Computed values

Q: What does DFT-PBE give for neutral V_Mo (site 2 of 2) in TaW2Mo2N5 (P3m1, #156) (pure-element reservoirs, 40-atom supercell)?
A: The formation enthalpy is -0.1 eV.

Q: What does DFT-r2SCAN give for the (11-20) surface plane of ordered InP0.6As0.4 (R3m, #160) (d_slab = 8.6 Å)?
A: The electron affinity is 4.0 eV.